Simulation summary

DFT (PBEsol) predicts that Cu7Pt5 (Cm, monoclinic) has a V/N of 13 A^3/atom.

PET-OMat-S (machine-learned potential) predicts that Ga2Ru4MnMg (P4/mmm, tetragonal) (at 5 GPa) has a V/N of 14 A^3/atom.